Calculated properties

## ferroelectric orthorhombic hafnia, defect pair of a tantalum-for-hafnium substitution and a lanthanum-for-hafnium substitution (Ta_Hf–La_Hf), charge -3, spin 1/2, about C1 symmetry, nucleus: Hf with 7 O at 2.05 to 2.20 Å, 3.44 Å from the atom with the most spin
DD-PBE0 on HSE06 geometries results
remark: the electron may be partly the host's own
site spin magnetisation (Voronoi-cell integration): 0.008 electrons

## hexagonal lanthana (P-3m1), defect pair of an yttrium-for-lanthanum substitution and a silicon-for-lanthanum substitution (Y_La–Si_La), charge 0, spin 1/2, about Cs symmetry, nucleus: La with 7 O at 2.35 to 2.76 Å, 3.98 Å from the atom with the most spin, mean of 2 alike
HSE06 results
remark: this charge is never the stable one
site spin magnetisation (Voronoi-cell integration): 0.006 electrons
atomic d spin population ρd (PAW sphere): 0.003 electrons
atomic f spin population ρf (PAW sphere): 0.002 electrons

## 4H-silicon carbide, defect pair of interstitial carbon and a scandium-for-silicon substitution (C_i–Sc_Si), 4H polytype, charge -2, spin 1/2, on the quasi-cubic site of Si, about Cs symmetry, nucleus: Si with 4 C at 1.86 to 1.89 Å, 4.41 Å from the atom with the most spin, mean of 2 alike
PBEsol on HSE06 geometries results
site spin magnetisation (Voronoi-cell integration): 0.010 electrons